- cubic CaTl3(311) slab (Pm-3m), 8.6 Å film: mBEEF work function 3.39 eV
- monoclinic TiMnO4 (P2/c): PBEsol+SOC (remark: not the ground state) largest spin moment on one atom 2.657 μB, largest orbital moment on one atom, in size 0.021 μB